Computed values

| Crystal | Space group | System | Theory | Remark | HSE06 electron DOS mass [m_0] |
|---|---|---|---|---|---|
| SrAu<sub>2</sub>SiSe<sub>4</sub> | C222<sub>1</sub> | carriers: electrons | HSE06 with spin-orbit coupling where it matters, at 300 K | - | 0.30 |
| stannite silver zinc tin sulfide | - | - | HSE06 with spin-orbit coupling where it matters, at 300 K | - | 0.19 |
| Ag2ZnSiS4 | Pc | - | HSE06 with spin-orbit coupling where it matters, at 300 K | - | 0.23 |
| Mg2Al2S5 | P-3m1 | - | HSE06 with spin-orbit coupling where it matters, at 300 K | - | 1.31 |
| ZnAl<sub>2</sub>SnP<sub>4</sub> | I-42m | - | HSE06 with spin-orbit coupling where it matters, at 300 K | - | 0.56 |
| AgCd<sub>3</sub>Cl<sub>8</sub> | C2/m | - | HSE06 with spin-orbit coupling where it matters, at 300 K | without spin-orbit coupling | 1.78 |
| Ag<sub>2</sub>HgSnS<sub>4</sub> | Pmn2<sub>1</sub> | - | HSE06 with spin-orbit coupling where it matters, at 300 K | - | 0.14 |
| In3AsS3 | Cm | - | HSE06 with spin-orbit coupling where it matters, at 300 K | - | 0.16 |